Compound  Space group  System  Functional  Remark  Result  experiment
chalcopyrite ZnSiP2  I-42d, no. 122  (110) surface plane, 7.6-Å-thick slab  r2SCAN  -  surface energy 0.97 J/m2  -
PtS2  P-3m1, no. 164  nanosheet, 2-layer  PBE  -  electron affinity 4.53 eV  -
NiZnAl4  I422  (100) surface, 12.1 Å film  r2SCAN  -  surface energy 1.22 J/m2  -
LuYLa2O6  P3m1, no. 156  (11-20) surface plane, 5.7-Å-thick slab  PBE  -  mean distance to the nearest neighbour 2.187 Å; distance between the film's outermost nuclei 4.411 Å; shortest distance between two atoms 2.040 Å  -
Ag2S  Cmcm  (100) surface, 9.3 Å film  r2SCAN  -  calculated smallest direct gap 1.935 eV  bulk Ag2S (P21/c): band gap = 0.9 eV (300 K)
Al2GaIn5N8  Pm, no. 6  -  LDA  -  volume 13.3 Å³/atom  -
NiPdCo  I4mm, no. 107  -  PBE  -  magnetic moment 0.92 μB/atom  -
RbBS3  P21/c, no. 14  -  PET-MAD-S 1.6+D3(BJ) (machine-learned potential)  -  formation energy -0.95 eV/atom  -
SnPb2Se3  P-3m1, no. 164  Au_Sn, 1 in every 4 substituted  SevenNet-l3i5 (machine-learned potential)  -  substitution energy 1.42 eV  -
Na3AsSe4  P-421c, no. 114  -  PBE  without LO-TO splitting  highest zone-center phonon 293 cm-1  -
SnGeSeTe  R3m, no. 160  neutral Ge_Te, 28-atom cell, chemical potentials of the pure elements  PBE  doubtful  formation energy 1.62 eV  -
CdI2-type RhTe2  -  Br_Te, 1 in every 18 substituted  PBE+D3(BJ)  -  substitution energy -0.15 eV  -
ZnCdSeTe  R3m, no. 160  (11-20) surface plane, 12.7-Å-thick slab  PBE+D4  -  ionization potential 5.13 eV  -
WMoGeSi3  Amm2  (010) surface, 9.1 Å film  PBEsol  -  surface energy 2.33 J/m2  -
AlB2-type TiB2  P6/mmm, no. 191  neutral O_i, 24-atom supercell, Ti-rich conditions  r2SCAN  -  formation energy 2.59 eV  -
Cd4LaNaP4  P2/m, no. 10  (100) surface plane, 21.0-Å-thick slab  PBE  -  electron affinity 3.31 eV  -